First-principles data

Within r²SCAN, LiCdInCl6 (lithium cadmium indium chloride) in P-31c is found to have an average partial charge on lithium by Bader partitioning of 0.91 e, an average partial charge on cadmium by Bader partitioning of 1.27 e, an average partial charge on indium by Bader partitioning of 1.76 e and an average partial charge on chlorine by Bader partitioning of -0.66 e.
intermetallic Ga5Sn4 in I4/mmm was studied in r²SCAN, where its average volume per atom equals 22.3 Å^3/atom.
Hf3CSb in Cmcm was studied in r²SCAN, where its minimum hafnium–carbon bond distance d_min equals 2.28 Å and its minimum hafnium–antimony bond distance d_min equals 2.89 Å.
manganese(II) nitrate in Pa-3 was studied in r2SCAN+U, where its net magnetization equals 0.00 μB per atom.